## anatase TiO₂ supercell of 8 formula units with 2 Ti replaced by Ga and 2 Li added interstitially, lowest-energy arrangement identified, zero stress, space group P-1, ideal anatase cell setting with a ≤ b
PBEsol on r2SCAN+rVV10 geometries results
remark: not checked against measurements
average Born effective charge of Ti along the a axis: 6.33 e
mean Born charge of titanium in the b direction: 5.91 e
mean cc component of the Born effective charge tensor of Ti: 5.29 e
average Born effective charge of Ga along the a axis: 3.80 e
mean Born charge of gallium in the b direction: 4.00 e
mean cc component of the Born effective charge tensor of Ga: 3.76 e

## anatase TiO₂ supercell of 16 formula units with 1 Sc and 1 V substituting for Ti, space group P1, fully optimized lattice, most stable atomic arrangement found, axes referred to ideal anatase with a ≤ b
PBEsol on r2SCAN+rVV10 geometries results
remark: not checked against measurements
average Born effective charge of Ti along the a axis: 6.45 e
mean Born charge of titanium in the b direction: 6.32 e
mean cc component of the Born effective charge tensor of Ti: 5.68 e
average Born effective charge of V along the a axis: 6.66 e
mean Born charge of vanadium in the b direction: 6.11 e
mean cc component of the Born effective charge tensor of V: 6.12 e

## rutile-structured TiO₂ with 1 gallium substituted for titanium and 1 interstitially incorporated hydrogen per 16 formula units, lowest-energy configuration found, relaxed to zero stress, space group P1, parent rutile axes with a ≤ b
PBEsol on r2SCAN+rVV10 geometries results
remark: not checked against measurements; the rutile cell can't hold a distortion that may lower it
average Born effective charge of Ti along the a axis: 5.94 e
mean Born charge of titanium in the b direction: 6.06 e
mean cc component of the Born effective charge tensor of Ti: 7.38 e
average Born effective charge of Ga along the a axis: 3.98 e
mean Born charge of gallium in the b direction: 3.91 e
mean cc component of the Born effective charge tensor of Ga: 4.07 e